Calculations on P-4m2 AlInP2(100) [zincblende (110)] on I-42d CdGeAs2(110), fit 2 with r²SCAN+rVV10 yield a work of separation (WoS) of 1.00 J/m^2, a shortest interatomic distance across the interface of 2.32 angstrom and an interface dipole of 0.19 eV.
With r²SCAN+rVV10, we obtain for P-3m1 Sc2C(0001) on Pnma GeS(100) a shortest interatomic distance across the interface of 2.53 angstrom and an interface dipole of 0.06 eV.